Computed values

Within GGA-PBE, Bi3SbSeTe5 (Cm) is found to have an a-axis length of 21.50 angstrom, a unit-cell parameter b of 4.368 angstrom, a lattice parameter c of 7.575 angstrom, a mass density of 6.885 g cm⁻³, an average nearest-neighbor distance ⟨d_NN⟩ of 3.039 angstrom and a β (conventional cell) of 96.43 degrees.